r2SCAN meta-GGA predicts that YSc2InN4 (space group No. 10) ((001) in-plane biaxial strain of +2.4%) has a conduction-band effective mass of 0.34 m0.

RPBE gives In3GaO6 (space group R3) (-0.75% biaxial strain in the (0001) plane) a conduction-band effective mass of 0.18 m0.

rev-vdW-DF2 predicts that HfSiC2 (space group No. 156) has a conduction-band effective mass of 0.58 m0.

DFT (PBE) predicts that Li2Co3NbO8 (space group No. 186) (remark: doubtful) has a conduction-band effective mass of 4.39 m0.

DFT (PBEsol) predicts that cubic potassium bismuthide (space group No. 225) (remark: doubtful: the gap is so narrow that the bands may be inverted) has a conduction-band effective mass of 0.04 m0.

r2SCAN meta-GGA predicts that TaNO (space group No. 12) ((001) in-plane biaxial strain of +1.6%) has a conduction-band effective mass of 1.21 m0.

DFT (PBE) gives ordered Na0.5Li0.5MnO2 (space group No. 3) (-3% [001] uniaxial strain) (remark: doubtful: the k-points may have missed a band edge, or a crossing of bands) a conduction-band effective mass of 1.74 m0.

PBE+D3(BJ) gives ZrCl4 (zirconium tetrachloride) (space group No. 13) (P = 6 GPa) a conduction-band effective mass of 1.20 m0.

optB88-vdW predicts that Ga2AlP2As (space group P3m1) has a conduction-band effective mass of 0.09 m0.

vdW-DF-C09 gives Li6NbAsO8 (space group No. 3) (+3% [010] uniaxial strain) a conduction-band effective mass of 1.30 m0.

DFT (PBEsol) gives GeHfO4 (space group No. 164) (P3m1-type order, 38% pairs of dissimilar atoms) a conduction-band effective mass of 0.45 m0.

r2SCAN meta-GGA predicts that SrAl2HfO6 (space group P4/mmm) (at 6 GPa) has a conduction-band effective mass of 0.60 m0.